Formula, Symmetry, Method, r2SCAN band gap with spin-orbit coupling [eV]
Ra3OsO7, "P4/mbm, no. 127", r2SCAN with spin–orbit coupling, 0.21
Rb2NaMgCl5, "Cmc21, no. 36", r2SCAN with spin–orbit coupling, 5.22
K2ZrWN4, "I-4, no. 82", r2SCAN with spin–orbit coupling, 2.83
PbLa2Br2, "P-3m1, no. 164", r2SCAN with spin–orbit coupling, 0.17